Simulation summary

compound, space group, functional, result
Bi1 Mg6 O9 Y1, P21/m, r2SCAN+U, density 4.97 g/cc
RhAuSn2, Pmma, DFT (r2SCAN), density 10.71 g/cc; ΔE vs. competing phases 20 meV atom⁻¹; energy of cohesion 4.16 eV/atom; density of states at the Fermi energy 0.34 per eV per atom
Cs1 O3 Ta1, C2/m, r2SCAN+rVV10, cell volume per atom 17.5 A^3/atom
O12 Sn5 Ti1, P2/c, DD-r2SCANH with spin-orbit coupling, calculated electronic band gap 4.88 eV
Cu1 Lu1 S4 Th1, P4122, hybrid DFT (HSE06), calculated minimum direct band gap 1.70 eV; calculated electronic band gap Eg with SOC included 1.69 eV
ZrW3N6, P63/mcm, DFT (r2SCAN), net spin moment 0.00 Bohr magnetons per atom
Gd1 H6 K2 Li1, Fm-3m, DFT (r2SCAN), cell volume per atom 15.9 A^3/atom
Al3 Ge1 Pd4, R3, DFT (r2SCAN), formation enthalpy -0.78 eV/atom